First-principles data

Crystal, Symmetry, System, Method, Remark, Result
SnThNa2S4, P2/m, -, PBEsol, -, hole conductivity effective mass (directional harmonic mean) 0.755 m_e; Hill-averaged shear modulus G_H 23.73 GPa; Young's modulus E in the Hill approximation 59.80 GPa; Poisson's ratio from the Hill-averaged bulk and shear moduli 0.260; aggregate compressional wave velocity V_P 4.013 km/s
AlCoPt2, P4/mmm, -, PBEsol, -, incompressibility 225 GPa
NiSrSeO6, P312, P = 2 GPa, PBEsol, without LO-TO splitting, maximum zone-center phonon frequency (no LO-TO splitting) 708 cm^-1
Al3Ir2, I4/mmm, -, r²SCAN, -, lowest zone-center optical phonon frequency (negative if imaginary) 114.0 cm^-1
cubic spinel Ga2ZnO4, -, under uniaxial strain of +3% in the [110] direction, B1WC, -, theoretical min. direct gap 4.075 eV
Y2Cu2Sn2Se5S, P1, -, SevenNet-l3i5 (machine-learned potential), -, formation energy -1.0 eV per atom
ordered In0.2Ga0.8P0.6As0.4, Imm2, -, PET-OMAD-S (machine-learned potential), -, formation energy -0.3 eV per atom
Al2InNP2, Cm, -, PBEsol, -, incompressibility 99 GPa